1. Chevrel-phase BaMo₆S₈, -1.6% biaxial strain parallel to (0001): DFT (PBEsol) strain normal to the (0001) plane 0.638 %
2. Zn₃SSeTe in P3m1: DFT (PBE) bulk modulus 54 GPa
3. Ni2Ge in Pnma, +0.75% biaxial strain in the (010) plane: DFT (PBE) lattice constant a 5.197 Å, lattice constant b 3.809 Å, lattice constant c 7.328 Å, density 8.701 g/cm³, mean distance to the nearest neighbour 2.392 Å, shortest distance from Ni to its first shell of neighbours 2.376 Å
4. BaLaCu2O6 in P4/mmm: DFT (PBE) formation energy -1.65 eV/atom
5. ordered AlP₀.₅As₀.₅ in R3m, +1% biaxial strain parallel to (0001): DFT (PBEsol) static dielectric constant 11.1
6. In₂GaSe₃ in C2/m: r2SCAN meta-GGA hole mass (harmonic mean over directions) 0.279 m_e
7. Ca₆CoNiTi₂O₁₂ in R32: DFT-LDA (remark: doubtful: it includes the strain energy of another functional's geometry) formation energy -2.97 eV/atom
8. ZrTa₂Mo₃C₆ in P2/m, +1.6% biaxial strain parallel to (001): DFT (PBEsol) volume 11.0 Å³/atom
9. Pb₂In₂Se₅ in P3̄m1: DFT-LDA (remark: without LO-TO splitting) highest zone-center phonon frequency 189 cm-1
10. TiSn₂O₆ in C2: DFT (PBEsol) static dielectric constant 11.1
11. Sc₂O₃ (scandium oxide) in R3̄, at p = 4 GPa: r2SCANh theoretical band gap 5.66 eV; vs lab value: Sc2O3 (bixbyite, Ia-3) at ambient pressure: band gap 6.3 eV
12. Ti in Im-3m: DFT (PBEsol) density of states at the Fermi level 2.058 states/eV per atom, mean Fermi velocity 3.139 10⁵ m/s